Computed values

Q: What does GGA-PBEsol give for ZrSb2 (zirconium diantimonide) in No. 129?
A: The density of states within about 0.2 eV of the Fermi level is 0.406 states/eV per atom, the Drude plasma energy (mean over directions) is 4.110 eV, the Drude plasma energy (in the basal plane) is 4.779 eV, the Drude plasma energy (along c) is 2.235 eV, the resistivity times mean free path, ρλ (mean over directions) is 18.23 10⁻¹⁶ Ω m² and the resistivity times mean free path, ρλ (in the basal plane) is 13.74 10⁻¹⁶ Ω m².

Task: estimate the HISS+SOC result for AuCu2VSe4 in P-42m.
Answer: mean electron effective mass 2.05 m_e

Q: What does HSE give for Ta2WO8 in Cm?
A: The calculated smallest direct gap is 3.515 eV.

Task: estimate the HSE06+D3(BJ) result for Br4I3Cl in No. 44 (remark: doubtful: it relaxed to a cell whose proportions differ from the given one's by over 8%).
Answer: volume 34.0 Å³/atom

Task: estimate the DD-r²SCANH+SOC result for Rb2KAu3Bi2 in R-3m (at 2 GPa).
Answer: calculated band gap 1.31 eV

Q: What does LDA give for RuIn3 in No. 136 (remark: doubtful: it includes the strain energy of another functional's geometry)?
A: The formation energy is -0.15 eV/atom.

Q: What does GGA-PBEsol give for AgGa2BiSe2 in I-4m2?
A: The volume is 26.9 Å³/atom.

Task: estimate the GGA-PBEsol result for Sc2Pb in No. 194.
Answer: formation energy -0.42 eV/atom

Q: What does r²SCAN give for ScAlN2 in R3m?
A: The lowest optical phonon at the zone centre (negative if imaginary) is 173.2 cm⁻¹, the mean lattice thermal conductivity at 300 K is 78.41 W/(m K), the lattice thermal conductivity across the c axis at 300 K is 92.04 W/(m K), the lattice thermal conductivity along the c axis at 300 K is 51.15 W/(m K) and the mean lattice thermal conductivity at 300 K with a single isotope of each element is 78.47 W/(m K).

Task: estimate the r²SCAN result for K2NaIrH6 in No. 225 (+0.8% biaxial strain in the (110) plane).
Answer: density 3.809 g/cm³, mean distance to the nearest neighbour 1.981 Å, shortest distance from Ir to its first shell of neighbours 1.683 Å, longest distance from Ir to its first shell of neighbours 1.684 Å and strain normal to the (110) plane -0.401 %

Q: What does HISS give for K4Na2PBi in No. 187 (remark: without LO-TO splitting)?
A: The highest zone-center phonon frequency is 174 cm-1.

Task: estimate the N12 result for CaCuB in No. 187 (remark: doubtful: it relaxed to a cell whose proportions differ from the given one's by over 8%; without LO-TO splitting).
Answer: highest zone-center phonon frequency 411 cm-1

Task: estimate the r²SCAN-L result for Heusler VRu2Si (at 2.5 GPa) (remark: not the ground state).
Answer: density of states within about 0.2 eV of the Fermi level 0.615 states/eV per atom, mean Fermi velocity 1.929 10⁵ m/s, spin polarisation near the Fermi level 96.57 % and largest spin moment on one atom 0.972 μB

Q: What does r²SCAN give for BaZn3Al4 in No. 123?
A: The density is 4.537 g/cm³, the mean distance to the nearest neighbour is 2.711 Å, the lattice constant a is 4.368 Å, the lattice constant c is 8.465 Å and the mean distance from the Ba site to its 16 nearest neighbours is 3.451 Å.

Q: What does SevenNet-0+D3(BJ) (machine-learned potential) give for YInO3 (yttrium indium oxide) in No. 8?
A: The formation energy is -2.62 eV/atom.

Task: estimate the DSH result for CdInGaSe2Te2 in No. 5 (-2.4% uniaxial strain along [001]).
Answer: calculated smallest direct gap 2.031 eV

Task: estimate the PET-MAD-S 1.6 (machine-learned potential) result for Ti3CuN2 in P63/mmc.
Answer: elastic constant C44 64.56 GPa, Poisson's ratio (Hill average) 0.302, longitudinal speed of sound in a polycrystal 7.221 km/s, transverse speed of sound in a polycrystal 3.848 km/s and elastic Debye temperature 570.2 K

Task: estimate the SOGGA result for InGa3P2Sb2 in No. 160.
Answer: shear modulus (Hill average) 31.71 GPa, Young's modulus (Hill average) 81.07 GPa, elastic constant C11 106.4 GPa, elastic constant C12 37.46 GPa, elastic constant C13 32.75 GPa and elastic constant C33 131.3 GPa

Q: What does r²SCAN give for YAlO3 (yttrium orthoaluminate) in No. 74?
A: The static dielectric constant is 22.3.
In experiments on YAlO3 (orthorhombic, Pnma), the static permittivity is 16 (at 1 MHz).

Task: estimate the r²SCAN result for MgPb2Se3 in No. 164.
Answer: lowest optical phonon at the zone centre (negative if imaginary) 46.44 cm⁻¹

Q: What does vdW-DF3-opt2 give for L12 ScRh3 (remark: without LO-TO splitting)?
A: The highest zone-center phonon frequency is 241 cm-1.

Q: What does r²SCAN give for CdZn4S2Te3 in No. 8?
A: The lattice constant a is 13.81 Å, the lattice constant b is 4.198 Å, the lattice constant c is 10.20 Å, the density is 5.277 g/cm³, the mean distance to the nearest neighbour is 2.448 Å and the β of the conventional cell is 119.1 °.

Q: What does GGA-PBEsol give for LiCdCl3 in No. 221?
A: The volume is 26.8 Å³/atom.

Task: estimate the SevenNet-0 (machine-learned potential) result for Co2NiSi3P6 in No. 5 (remark: doubtful: it relaxed to a cell whose proportions differ from the given one's by over 8%; without LO-TO splitting).
Answer: highest zone-center phonon frequency 454 cm-1